Calculated properties

β-Si<sub>3</sub>N<sub>4</sub>(0001) with NH<sub>2</sub> and NH coverages of 6.0 and 6.0 nm⁻², those unreacted N-H bonds that were held in place (21 per cell) around the step N-H* + SiPh(OMe)3 → N-SiPh(OMe)2* + MeOH, 1.5 nm² per periodic cell by finite-field PBEsol (remark: not checked against measurements; the product may have lower forms; each bond is taken as a local mode) → total integrated IR intensity of their stretching bands after the step (out-of-plane polarization) 202 km/mol
Si(110) slab with H atoms on the remaining surface sites, those unreacted Si-H bonds that were held in place (9 per cell) around the step SiH3CH3(g) → SiH2CH3* + H* (at two bonded surface atoms (bare Si and bare Si)), 1.3 nm² per periodic cell by finite-field PBEsol (remark: not checked against measurements; the product may have lower forms; each bond is taken as a local mode) → total integrated IR intensity of their stretching bands after the step (out-of-plane polarization) 56 km/mol